Calculated properties

When an N dangling bond (backed by three Ga) near the interface of Al2SiO5 on GaN(0001) (1.1 Å into the GaN from interface 2, the N face, (000-1), of GaN against Al2SiO5, total charge +1, reaction: among the atoms of N-H + H on an anion, a step that breaks N-H and O-H and forms N-H and O-H) is calculated with r2SCAN (remark: one path at one site in one model; the reactants have a lower arrangement; not checked against measurements), the E_initial w.r.t. isolated dangling bond (q = 0) + H₂(g) + hole at the GaN VB edge is -3.59 eV.